InAl5As3P3 (P3m1), at 6 GPa by hybrid DFT (HSE06) => theoretical smallest direct gap 2.192 eV
CaCdNb$_4$O$_{12}$ (No. 12) by hybrid DFT (HSE06) => theoretical smallest direct gap 4.919 eV
Ga$_3$BP$_4$ (No. 121), 6 GPa by hybrid DFT (HSE06) => theoretical smallest direct gap 1.834 eV
MgCd5Se6 (C222) by RS-DDH => theoretical smallest direct gap 1.774 eV
Ga$_5$Al$_3$Se$_5$S$_3$ (No. 156) by PBE0 => theoretical smallest direct gap 3.030 eV
C$_5$H$_3$I$_2$N (No. 42) by DD-RSH-CAM => theoretical smallest direct gap 5.901 eV
BeMg$_2$Se$_2$Te (No. 156) by SCAN0 => theoretical smallest direct gap 4.173 eV
WGaBiO6 (P312, no. 149) by hybrid DFT (HSE06) (remark: doubtful: two programs disagree under PBEsol) => theoretical smallest direct gap 2.885 eV
InWN3 (Pmc21) by DFT (LDA) => theoretical smallest direct gap 1.031 eV
PbZn$_5$Se$_2$Te$_4$ (No. 156), at the lattice parameters of HgZn$_5$Se$_2$Te$_4$ by hybrid DFT (HSE06) => theoretical smallest direct gap 1.602 eV
C20H28Br2O4 (P21/c), at 2 GPa by optB88-vdW => theoretical smallest direct gap 3.708 eV
In$_4$B$_3$P$_7$ (No. 44) by TM => theoretical smallest direct gap 0.487 eV
Ga$_4$B$_4$As$_6$BiSb (No. 6) by hybrid DFT (HSE06) => theoretical smallest direct gap 0.716 eV
ordered InTe$_{0.5}$Se$_{0.5}$ (No. 69) by optB88-vdW (remark: doubtful: the gap is so narrow that the bands may be crossed or inverted) => theoretical smallest direct gap 0.059 eV
GaAlPAs (No. 25), (100) plane strained biaxially by +2.25% by QSGW => theoretical smallest direct gap 2.167 eV
CuCdHgGaS$_4$ (No. 82) by DFT (PBEsol) => theoretical smallest direct gap 0.282 eV
Rb$_2$ZrBr$_5$Cl (No. 107) by M11-L => theoretical smallest direct gap 3.099 eV
AgAlFBr$_3$ (No. 1) by SCAN+rVV10 => theoretical smallest direct gap 3.689 eV
1T-platinum disulphide (No. 164) by DFT (PBEsol) => theoretical smallest direct gap 0.770 eV
Na2SiAsP (Ima2) by hybrid DFT (HSE06) => theoretical smallest direct gap 1.864 eV, hole mass (harmonic mean over directions) 1.089 m_e
RbKCu$_2$H$_4$ (No. 216) by hybrid DFT (HSE06) => theoretical smallest direct gap 3.783 eV, hole mass (harmonic mean over directions) 0.701 m_e
CaLu$_2$ZrO$_6$ (No. 146) by DFT (r2SCAN) => theoretical smallest direct gap 5.023 eV
ordered Ge$_{1.5}$Si$_{1.5}$N$_4$ (No. 146), (0001) in-plane biaxial strain of +1.5%, no out-of-plane cell relaxation by evGW0@r²SCAN => theoretical smallest direct gap 4.778 eV
Al2SiO5 (Pnnm) by hybrid DFT (HSE06) => theoretical smallest direct gap 6.831 eV, median energy of the optical transitions 15.27 eV; vs experiment: band gap = 9.2 eV (andalusite, 300 K, normal-incidence specular reflectance)